Simulation summary

Task: estimate the PBEsol on HSE06 geometries result for the (P_{Si}–Zr_{Si}) defect complex in alpha-quartz O2Si (charge 0, spin 1/2, about C1 symmetry, nucleus: Si with 4 O at 1.60 to 1.63 Å, 3.0 Å from the atom with the most spin) (remark: this charge is never the stable one; the isotropic part lacks core polarization).
Answer: isotropic ²⁹Si hyperfine coupling a -10.4 MHz and axial ²⁹Si hyperfine coupling b (A∥ = a + 2b) -0.70 MHz

Task: estimate the DD-PBE0 on HSE06 geometries result for the (B_{Si}–F_{C}) defect complex in 4H-CSi (4H polytype, charge +1, spin 1/2, on the hexagonal site of Si and the quasi-cubic site of C, about C1 symmetry, nucleus: Si with 4 C at 1.89 to 1.92 Å, 3.11 Å from the atom with the most spin) (remark: this charge is never the stable one; the isotropic part lacks core polarization).
Answer: isotropic ²⁹Si hyperfine coupling a -106 MHz and axial ²⁹Si hyperfine coupling b (A∥ = a + 2b) -0.92 MHz

Task: estimate the r2SCAN on HSE06 geometries result for the (Bi_{Si}–Te_{Si}) defect complex in diamond cubic Si (charge 0, spin 1/2, about C3v symmetry, nucleus: Si with 4 Si at 2.35 to 2.36 Å, 5.72 Å from the atom with the most spin, mean of 6 alike) (remark: probably depends on the cell's size; the isotropic part lacks core polarization).
Answer: isotropic ²⁹Si hyperfine coupling a -20.7 MHz and axial ²⁹Si hyperfine coupling b (A∥ = a + 2b) -0.35 MHz

Q: What does r2SCAN on HSE06 geometries give for Co_{Hf} in hafnon (HfO4Si) (charge -1, spin 2, about C2v symmetry, nucleus: Si with 4 O at 1.61 to 1.62 Å, 2.79 Å from the atom with the most spin) (remark: the isotropic part lacks core polarization)?
A: The isotropic ²⁹Si hyperfine coupling a is 3.14 MHz and the axial ²⁹Si hyperfine coupling b (A∥ = a + 2b) is -0.55 MHz.

Task: estimate the PBEsol on HSE06 geometries result for the (C_{N}–C_{N}) defect complex in sinoite (N2OSi2) (charge 0, spin 1, about C1 symmetry, nucleus: Si with 1 O at 1.62 Å, 2 N at 1.72 to 1.73 Å and 1 C at 1.80 Å, 4.15 Å from the atom with the most spin) (remark: the isotropic part lacks core polarization).
Answer: isotropic ²⁹Si hyperfine coupling a 14.8 MHz and axial ²⁹Si hyperfine coupling b (A∥ = a + 2b) -0.57 MHz

Q: What does r2SCAN on HSE06 geometries give for Nb_{Si} in beta-N4Si3 (charge -1, spin 1, about Cs symmetry, nucleus: Si with 4 N at 1.69 to 1.75 Å, 3.34 Å from the atom with the most spin, mean of 2 alike) (remark: the isotropic part lacks core polarization)?
A: The isotropic ²⁹Si hyperfine coupling a is -20.1 MHz and the axial ²⁹Si hyperfine coupling b (A∥ = a + 2b) is -0.79 MHz.